DFT results

beta1-K2ThF6 was studied in DFT (r2SCAN), where its largest electro-optic tensor element rij equals 1.00 pm/V, its largest product of the cubed refractive index and the Pockels coefficient equals 3.30 pm/V and its maximum electro-optic figure of merit n³r/ε (ε along the field) equals 0.56 pm/V.